Computed values

compound, space group, case, theory, remark, result
CaBr2·6H2O, P321, "H vacancy, site 6g at 0.1 0.42 0.1", r2SCAN+rVV10 with HSE06 band edges, -, number of unpaired electrons in the +1 charge state 0.00; number of unpaired electrons in the 0 charge state 1; number of unpaired electrons in the -1 charge state 0.00
ordered GeSe0.25S0.75, P-1, native S interstitial, r2SCAN+rVV10 with HSE06 band edges, further charges may be stable, number of unpaired electrons in the +2 charge state 0.00; number of unpaired electrons in the +1 charge state 1; number of unpaired electrons in the 0 charge state 0.00; number of unpaired electrons in the -2 charge state 0.00
As3Ca4, Pbam, "O atom occupying an As lattice site, Wyckoff position 4g (0.14, 0.86, 0)", r2SCAN+rVV10 with HSE06 band edges, further charges may be stable, number of unpaired electrons in the +1 charge state 0.00; number of unpaired electrons in the 0 charge state 1
Ba4La3F17, P1, "Mg on La's site, site 1a at 0.34 0.21 0.91", r2SCAN with HSE06 band edges, -, number of unpaired electrons in the +1 charge state 0.00; number of unpaired electrons in the 0 charge state 1; number of unpaired electrons in the -1 charge state 0.00
Ba3O7Sr4, Immm, "Ba monovacancy, Wyck. 4i, x/a = 0, y/b = 0, z/c = 0.15", r2SCAN with HSE06 band edges, further charges may be stable, number of unpaired electrons in the 0 charge state 0.00; number of unpaired electrons in the -1 charge state 1; number of unpaired electrons in the -2 charge state 0.00
Al2Ge2O7, C2/c, Ga on Ge's site, r2SCAN with HSE06 band edges, -, number of unpaired electrons in the +1 charge state 0.00; number of unpaired electrons in the 0 charge state 1; number of unpaired electrons in the -1 charge state 0.00
indium antimonate (InSbO4), P2_1/c, In monovacancy, r2SCAN with HSE06 band edges, -, number of unpaired electrons in the +2 charge state 1; number of unpaired electrons in the +1 charge state 2; number of unpaired electrons in the 0 charge state 1; number of unpaired electrons in the -1 charge state 2; number of unpaired electrons in the -2 charge state 1; number of unpaired electrons in the -3 charge state 0.00
Al4GeO8, C2/m, "N atom occupying an O lattice site, Wyck. 4i, x/a = 0.44, y/b = 0, z/c = 0.08", r2SCAN with HSE06 band edges, further charges may be stable, number of unpaired electrons in the 0 charge state 1; number of unpaired electrons in the -1 charge state 0.00